Calculated properties

Crystal  Case  Method  Remark  Result
reaction 1/3 [CuCl]3(g) → Cu(s) + 1/2 Cl2(g)  -  CCSD(T) with measured sublimation enthalpies  -  change in enthalpy on reaction, ΔH, at 298 K 1.08 eV
the transition state of the gas-phase ligand exchange CoCl2 + SiH(CH3)3 → CoHCl + SiCl(CH3)3  quartet path  ωB97X-D3(BJ)  -  forming Si–Cl bond length 2.47 angstrom; Mayer bond order (MBO) of the Si–Cl bond being formed 0.49
gaseous Mn(OH)(acac)⁻  quintet, anion of: (acetylacetonato)(hydroxo)manganese  r2SCAN-D4//ωB97X-D3(BJ)  -  electronic energy of the septet state with respect to the quintet state 0.28 eV
GaN  rhenium replacing gallium (ReGa), charge +2, spin 1, about C3v symmetry, nucleus: Re with 4 N at 1.91 to 1.94 Å, part of the defect and with the most spin  r2SCAN on HSE06 geometries  -  Voronoi atomic spin population ρ 1.316 electrons
(101) surface of α-cristobalite SiO<sub>2</sub> with a single-silanol density of 4.9 nm⁻²  surface O atom (bonded to Si, and to Si of the adsorbate; 0.3 Å below the adsorbate-free surface's top heavy atom) beside the adsorbed product of the step O-H* + SiMe(OMe)3 → O-SiMe(OMe)2* + MeOH, coverage 0.61 per nm²  r2SCAN on r2SCAN+rVV10 geometries  the product may have lower forms  net Bader charge of the oxygen atom in the ground state -1.63 e; Q<sub>Bader</sub> of O (final state, incl. core-hole charge) -0.91 e
interstitial H near the interface of Al2O3 on Ge(001)  4.6 Å into the amorphous Al2O3 from interface 1, the upper (001) face of Ge against Al2O3, bonded to 1 O at charge +1, bonded to 2 Al at charge -1, Fermi level at the VBM of Ge, against H2 molecules  HSE06 hybrid DFT  one site in one model; includes a wider rearrangement of the stack; not checked against measurements  formation energy for a defect charge of +1 -1.15 eV
reaction 5 Ti(CH3CH(CH3)O)4(g) + 3/2 Si3H8(g) → Ti5Si3(s) + 20 CH3C(CH3)O(g) + 13 H2(g) + 3/2 SiH4(g)  -  ωB97M-V with measured sublimation enthalpies and rev-vdW-DF2's formation energy of the solid  this method missed its lab check  change in enthalpy on reaction, ΔH, at 298 K 22.89 eV
amorphous ternary oxide containing gallium and zinc in a mole ratio of 1 to 5  Zn atom (bonded to 4 O; 3.12 Å from the defect) at an O vacancy (charge 0; the missing O was bonded to 1 Ga and 3 Zn; nearest metals Ga at 1.5 Å, Zn at 1.6 Å, Zn at 2.7 Å, Zn at 2.8 Å and Zn at 3.1 Å)  r2SCAN meta-GGA  such values missed their lab check; a learned potential made the glass  ⁶⁷Zn C_Q 18.8 MHz; asymmetry parameter η of the electric field gradient tensor 0.83